At the DFT-r2SCAN level, a Si vacancy with added 2 H near the interface of Si3N4 on Si(001) (3.8 Å into the Si from interface 1) (remark: one site in one model; the defect moves or rebonds away from this site; includes a wider rearrangement of the stack; not checked against measurements) shows a binding energy (positive if bound) relative to 2 separate atoms of interstitial H 8.5 Å into the Si (Fermi level at the VBM of Si) of 3.16 eV and a binding energy (positive if bound) relative to 2 separate atoms of interstitial H 8.5 Å into the Si (Fermi level at the CBM of Si) of 3.72 eV.